First-principles data

[GW (G0W0@HSE06)] triclinic CsRbHOCl (P1, #1): calculated Eg (direct) = 6.116 eV
[SOGGA] trigonal Na₂CdSTe (P3m1, #156), +2.25% shear strain between [1-100] and [0001]: calculated Eg (direct) = 1.338 eV